First-principles data

Within r2SCAN + spin-orbit coupling, free holes in hexagonal HgS in P63/m, No. 176 (remark: The undoped crystal's own electrons and holes change the coefficient by 10 μV/K or more up to 10¹⁸ per cm³ at 300 K, up to 10¹⁹ at 600 K and up to 10²⁰ at 900 K, and the second set's often at heavier doping and lower temperature too. Those values, of which some even have their sign reversed, hang on the gap, and on giving electrons and holes the same relaxation time. r2SCAN usually makes a gap too narrow. HSE06 gives these bands a gap of 0.67 eV) is found to have a Seebeck coefficient α for a doping density of 1e+18/cm³ at 900 K of -40 uV/K, a Seebeck coefficient α for a doping density of 1e+19/cm³ at 900 K of 37 uV/K, a Seebeck coefficient α for a doping density of 1e+20/cm³ at 900 K of 155 uV/K and a Seebeck coefficient α for a doping density of 1e+21/cm³ at 900 K of 46 uV/K.

Holes in MgSO4 in Pnma was studied in r2SCAN + spin-orbit coupling, where its Seebeck coefficient α for a doping density of 1e+18/cm³ at 900 K equals 804 uV/K, its Seebeck coefficient α for a doping density of 1e+19/cm³ at 900 K equals 606 uV/K, its Seebeck coefficient α for a doping density of 1e+20/cm³ at 900 K equals 408 uV/K and its Seebeck coefficient α for a doping density of 1e+21/cm³ at 900 K equals 210 uV/K.

Electrons in RbAl(SO4)2 in P-3m1 was studied in HSE06 + spin-orbit coupling, where its Seebeck coefficient α for a doping density of 1e+18/cm³ at 900 K equals -552 uV/K, its Seebeck coefficient α for a doping density of 1e+19/cm³ at 900 K equals -355 uV/K and its Seebeck coefficient α for a doping density of 1e+20/cm³ at 900 K equals -170 uV/K.

Electrons in the conduction band of tetragonal CdTm2Ge2 in P4/mbm, No. 127 was studied in HSE, where its Seebeck coefficient α for a doping density of 1e+18/cm³ at 900 K equals 6 uV/K, its Seebeck coefficient α for a doping density of 1e+19/cm³ at 900 K equals 6 uV/K, its Seebeck coefficient α for a doping density of 1e+20/cm³ at 900 K equals 6 uV/K and its Seebeck coefficient α for a doping density of 1e+21/cm³ at 900 K equals 7 uV/K.